Calculated properties

compound; case; theory; remark; Hf 4f7/2 XPS binding energy referred to the vacuum level of the surface before adsorption and calibrated to a single measured peak [eV]
(001)-oriented monoclinic HfO₂ after surface hydroxylation (7.6 × 10¹⁴ OH/cm² in bridging sites); "surface Hf atom (bonded to 6 O, and to Cl of the adsorbate; 1.1 Å below the adsorbate-free surface's top heavy atom) beside reacted SiMe3Cl (split into C3H9Si (on O) and Cl (on Hf)), at a coverage of 0.95/nm²"; HSE06 ΔSCF on r2SCAN+rVV10 geometries; "its lab check passed, but had no case like this; its calibration, in a metal, may not carry over; other products may be lower; less sure for a transition metal in a compound"; 21.28